First-principles data

When Ir16SiO31 (R3, rhombohedral) is calculated with LDA, the density of states within about 0.4 eV of the Fermi level is 0.584 states/eV per atom.
We ran r2SCAN on In4Ga3As3Sb4 (P1) and found that its lattice constant a is 4.372 Å, its lattice constant b is 9.789 Å and its lattice constant c is 10.69 Å.
We ran PBEsol on La4YSe5 (I4/m) and found that its density of states within about 0.2 eV of the Fermi level is 0.549 states/eV per atom, its shear modulus (Hill average) is 33.75 GPa, its Young's modulus (Hill average) is 88.66 GPa, its elastic constant C11 is 172.1 GPa, its elastic constant C12 is 46.60 GPa and its elastic constant C13 is 19.93 GPa.
When Mn2GaGe (I4mm, tetragonal) is calculated with r2SCAN, the density of states within about 0.2 eV of the Fermi level is 0.510 states/eV per atom, the mean Fermi velocity is 5.404 10⁵ m/s, the spin polarisation near the Fermi level is -11.08 % and the largest spin moment on one atom is 3.599 μB.